BaPt2Cu4 (space group I4/mmm, no. 139) by GGA-PBEsol -> lowest Γ-point phonon frequency excluding acoustic modes (imaginary reported as negative) 62.97 1/cm, basal-plane resistivity due to electron-phonon scattering at 300 K 17.60 μΩ cm, ρ_c (phonon-limited, 300 K) 48.98 μΩ cm, electron-phonon coupling constant λ 0.273, electron MFP at 300 K 8.662 nm
In5N4Sb (space group R3m, no. 160) by GGA-PBEsol -> lowest Γ-point phonon frequency excluding acoustic modes (imaginary reported as negative) 19.99 1/cm
VTiRh6 (space group P4/mmm, no. 123) by GGA-PBEsol -> lowest Γ-point phonon frequency excluding acoustic modes (imaginary reported as negative) 117.3 1/cm, basal-plane resistivity due to electron-phonon scattering at 300 K 9.757 μΩ cm, ρ_c (phonon-limited, 300 K) 9.908 μΩ cm, electron-phonon coupling constant λ 0.291, electron MFP at 300 K 9.604 nm
CsLi2Sb (space group R-3m, no. 166) by HSE12 -> lowest Γ-point phonon frequency excluding acoustic modes (imaginary reported as negative) 33.83 1/cm
Rh3Ir (space group Pm-3m, no. 221) by r²SCAN -> lowest Γ-point phonon frequency excluding acoustic modes (imaginary reported as negative) 157.2 1/cm
Sr2SnI6 (space group C2/m, no. 12), -1.5% biaxial strain parallel to (001) by PET-OMat-S+D3(BJ) (machine-learned potential) -> lowest Γ-point phonon frequency excluding acoustic modes (imaginary reported as negative) 20.96 1/cm
RbBrF2 (space group R-3m, no. 166), -1.5% biaxial strain parallel to (0001) by SevenNet-l3i5 (machine-learned potential) (remark: doubtful: it relaxed to a cell whose proportions differ from the given one's by over 8%) -> lowest Γ-point phonon frequency excluding acoustic modes (imaginary reported as negative) 56.95 1/cm
Ti4Mn (space group I4/m, no. 87), cell parameters taken from Ti4Mo by r²SCAN -> lowest Γ-point phonon frequency excluding acoustic modes (imaginary reported as negative) 45.26 1/cm
Ag2GaAlO4 (space group Pnnm, no. 58) by r²SCAN -> lowest Γ-point phonon frequency excluding acoustic modes (imaginary reported as negative) 38.77 1/cm
WNi2 (space group Immm, no. 71) by HISS -> lowest Γ-point phonon frequency excluding acoustic modes (imaginary reported as negative) 146.2 1/cm
RbKPdBr4 (space group Pmmm, no. 47), external pressure of 6 GPa by PET-MAD-S 1.6 (machine-learned potential) -> lowest Γ-point phonon frequency excluding acoustic modes (imaginary reported as negative) 79.73 1/cm
NaAgGa2Te4 (space group I-4, no. 82), -1.5% biaxial strain parallel to (001) by r²SCAN -> lowest Γ-point phonon frequency excluding acoustic modes (imaginary reported as negative) 26.04 1/cm